Li5NBr2 (Immm), (010) surface, 14.9 Å film; LDA (remark: doubtful: it includes the strain energy of another functional's geometry); surface energy 0.45 J/m²